DFT results

amorphous SiO$_{2}$ with 4.1 OH/nm², band of the bend of OH bonded to Si (mixed with the Si-O stretch of OH bonded to Si; motion of the slab's own bonds; the 3rd highest in wavenumber of 3 such; 3 modes per cell), 1.5 nm² supercell / HSE06-D3(BJ) (remark: not checked against measurements; one small patch, and a learned potential made the glass; less sure, as it couples to atoms that were held) / infrared intensity I$_{⊥}$ (per cell, field perpendicular to the surface plane) 120 km/mol
amorphous InGaZnO4 with 6.9 OH per nm², band of the skeletal bend at N bonded to two C and Si (mixed with the skeletal bend at SiH2 bonded to N and O; N-Si stretch of SiH2 bonded to N and O; the 2nd highest in wavenumber of 3 such; one mode per cell) at the reacting site before the step O-SiH2(NEt2)* + H2O → O-SiH2(OH)* + HNEt2 (earlier: SiH2(NEt2)2 binds at O-H and loses NEt2 as HNEt2), 1.2 nm² cell / rev-vdW-DF2 (remark: not checked against measurements; one small patch, and a learned potential made the glass) / infrared intensity I$_{⊥}$ (per cell, field perpendicular to the surface plane) 0.0 km/mol
NH$_{2}$/NH-terminated amorphous Si$_{3}$N$_{4}$ (4.3 NH$_{2}$/nm², 4.3 NH/nm²), band of the symmetric N-H stretch of NH2 bonded to Si (2 modes per cell) at the reacting site before the step N-H* + Hf(NMe2)4 → N-Hf(NMe2)3* + HNMe2, 1.2 nm² supercell / PBEsol (remark: not checked against measurements; one small patch, and a learned potential made the glass) / infrared intensity I$_{⊥}$ (per cell, field perpendicular to the surface plane) 3.3 km/mol
bare silicon (001) surface with a 2×1 reconstruction, band of the bend of SiH bonded to Ge and two Si (2 modes per cell) at the reacting site after the step SiHCl3(g) → SiCl3* + H* (at the two atoms of one dimer (bare Si and bare Ge)), 2.4 nm² supercell / r2SCAN+rVV10 (remark: not checked against measurements; the product may have lower forms) / infrared intensity I$_{⊥}$ (per cell, field perpendicular to the surface plane) 0.3 km/mol